Computed values

formula	symmetry	case	functional	remark	result
BaZnSb₂	P4/nmm, No. 129	(001) biaxial strain, ε = +2.4%	HSE12s	-	E_strained − E_unstrained 10.05 meV atom⁻¹; mean in-plane normal stress in the tension-positive convention 2.089 GPa
Sr₂SH₂	P3̄m1, No. 164	+6.75% shear deformation between [11̄00] and [0001]	vdW-DF-cx	-	E_strained − E_unstrained 9.693 meV atom⁻¹; shear stress τ 2.211 GPa
SiGe₄	R3̄m, No. 166	(112̄0) biaxial strain, ε = -2%	Tersoff (force field)	-	E_strained − E_unstrained 10.47 meV atom⁻¹; mean in-plane normal stress in the tension-positive convention -3.919 GPa
Ru₄Si₃Ge	R3, No. 146	-1.2% uniaxial strain parallel to [11̄00]	DFT (PBEsol)	-	E_strained − E_unstrained 1.729 meV atom⁻¹; uniaxial tensile stress (negative in compression) -3.481 GPa
La3AsS3	P21/m	-1.6% uniaxial strain along [001]	MACE-MPA-0+D3(BJ) (machine-learned potential)	-	E_strained − E_unstrained 1.580 meV atom⁻¹; uniaxial tensile stress (negative in compression) -1.097 GPa
Cd₃HgS₂Se₂	R3m, No. 160	(112̄0) in-plane biaxial strain of +1.6%, no out-of-plane cell relaxation	PET-OMat-S (machine-learned potential)	-	E_strained − E_unstrained 4.677 meV atom⁻¹; mean in-plane normal stress in the tension-positive convention 1.607 GPa
B₂O₃-I	-	+3% uniaxial strain parallel to [0001]	DFT (r2SCAN)	-	E_strained − E_unstrained 0.808 meV atom⁻¹; uniaxial tensile stress (negative in compression) 1.500 GPa
AgZn5	Cmmm	+2.4% biaxial strain in the (001) plane, other dimensions held	DFT (r2SCAN)	doubtful	E_strained − E_unstrained 9.432 meV atom⁻¹
h-WO₃	P6/mmm, No. 191	(112̄0) in-plane biaxial strain of +2%, no out-of-plane cell relaxation	DFT (r2SCAN)	-	E_strained − E_unstrained 18.54 meV atom⁻¹; mean in-plane normal stress in the tension-positive convention 9.850 GPa
InVO₄	I4₁/a, No. 88	+4.5% shear deformation between [100] and [001]	PET-OMAD-S (machine-learned potential)	-	E_strained − E_unstrained 1.927 meV atom⁻¹; shear stress τ 1.270 GPa
Ti₃Cu₄	I4/mmm, No. 139	-2.4% uniaxial strain parallel to [001]	SevenNet-l3i5 (machine-learned potential)	-	E_strained − E_unstrained 3.499 meV atom⁻¹; uniaxial tensile stress (negative in compression) -3.458 GPa
SrZnBiF	P4/nmm, No. 129	(001) in-plane biaxial strain of +1.5%, no out-of-plane cell relaxation	DFT (r2SCAN)	-	E_strained − E_unstrained 3.739 meV atom⁻¹; mean in-plane normal stress in the tension-positive convention 1.635 GPa